crystal & system & functional & remark & result \\
\hline
cleavage of the Si–O bond in Si(CH$_{3}$)$_{3}$-OSiH$_{3}$, a molecular model of low-k organosilicate glass, by the HF$_{2}$⁻ ion in water & 3 further explicit waters, etchant at 1 mol/L, an alternative to the lowest path found, direct path with no adduct & r²SCAN-D4/SMD//B3LYP-D4 & this method missed its lab check & Δ‡G at 25 °C (greatest increase from the reactants or any preceding local minimum) 90.0 kJ/mol \\
aqueous oxidation of the Si-As bond of SiH2(OH)-AsH2 (a cluster model of arsenic-doped silicon) by HO2⁻ & 3 further explicit waters, etchant at 1 mol/L, multistep oxidation & DLPNO-CCSD(T)/CBS//B3LYP-D4 plus ωB97M-V/SMD solvation & this method missed its lab check & Δ‡G at 25 °C (greatest increase from the reactants or any preceding local minimum) 38.4 kJ/mol; lg(k/s⁻¹) per bond from Eyring theory at 25 °C and c(etchant) = 1 mol/L 6.1 \\
the aqueous cleavage of the Si-Si bond of SiH2(OH)-SiH3 (a cluster model of silicon) by HF2⁻ & 3 further explicit waters, etchant at 1 mol/L, an alternative to the lowest path found, associative path & DLPNO-CCSD(T)/CBS//B3LYP-D4 plus ωB97M-V/SMD solvation & this method missed its lab check & Δ‡G at 25 °C (greatest increase from the reactants or any preceding local minimum) 73.1 kJ/mol \\
the aqueous cleavage of the Ge-O bond of Ge(OH)3-OSi(OH)3 (a cluster model of SiGe's oxide) by HF & 3 further explicit waters, etchant at 1 mol/L, associative path & ωB97M-V/C-PCM//B3LYP-D4 & this method missed its lab check & Δ‡G at 25 °C (greatest increase from the reactants or any preceding local minimum) 30.7 kJ/mol; lg(k/s⁻¹) per bond from Eyring theory at 25 °C and c(etchant) = 1 mol/L 7.4 \\
aqueous Si-Ge scission with HF as the etching species (SiF$_{3}$-GeH$_{3}$ cluster for SiGe) & 3 further explicit waters, etchant at 1 mol/L, associative path & PBE0-D3(BJ)/SMD//B3LYP-D4 & this method missed its lab check; a lower path may exist; ωB97M-V's barriers for Ge and SiGe are far above those from measured etch rates & Δ‡G at 25 °C (greatest increase from the reactants or any preceding local minimum) 92.6 kJ/mol; lg(k/s⁻¹) per bond from Eyring theory at 25 °C and c(etchant) = 1 mol/L -3.4 \\
the aqueous cleavage of the Si-O bond of SiF3-OSi(OH)3 (a cluster model of SiO2) by HO2⁻ (keeping its O-O bond) & 3 further explicit waters, etchant at 1 mol/L, associative path & ωB97M-V/SMD//B3LYP-D4 & this method missed its lab check & free energy of activation ΔG$_{act}$ (25 °C, max. rise from reactants or any prior minimum, even off-path) 58.3 kJ/mol; lg(k/s⁻¹) per bond from Eyring theory at 25 °C and c(etchant) = 1 mol/L 2.6 \\
water attack on cluster-modeled SiO$_{2}$ (Si(OH)$_{3}$-OSi(OH)$_{3}$) with Si-O bond rupture in aqueous solution & 3 further explicit waters, in pure water, an alternative to the lowest path found, associative path & LC-ωPBE-D3(BJ)/SMD//B3LYP-D4 & this method missed its lab check & Δ‡G at 25 °C (greatest increase from the reactants or any preceding local minimum) 78.9 kJ/mol \\
oxidation of the Ge–Sn bond in the GeSn cluster model Ge(OH)$_{3}$-SnH$_{3}$ by H$_{2}$O$_{2}$ in aqueous solution & 3 further explicit waters, etchant at 1 mol/L, multistep oxidation & ωB97M-V/C-PCM//B3LYP-D4 & this method missed its lab check; probably too high, as this functional overestimates saddles with a long O-O bond & Δ‡G at 25 °C (greatest increase from the reactants or any preceding local minimum) 115.0 kJ/mol; lg(k/s⁻¹) per bond from Eyring theory at 25 °C and c(etchant) = 1 mol/L -7.4 \\